DFT results

MoCl5 adsorbed on Mo(110) with a precoverage of 10.7 NH nm⁻², 1.12 nm² of surface per periodic cell by RPBE//rev-vdW-DF2 (remark: the same calculation in rev-vdW-DF2 missed its lab check on clean surfaces; the layer rearranges into a higher form than its reference, and a lower one may exist; an adsorbed state may be short-lived; it may split as it lands) → adsorption energy relative to that on the clean surface (positive = destabilized) 3.27 eV
H2 adsorbed on Ru(0001) with a precoverage of 3.9 C2H5 nm⁻², 1.02 nm² of surface per periodic cell by rev-vdW-DF2 (remark: this method missed its lab check on clean surfaces; an adsorbed state may be short-lived; it may split as it lands) → adsorption energy relative to that on the clean surface (positive = destabilized) 0.06 eV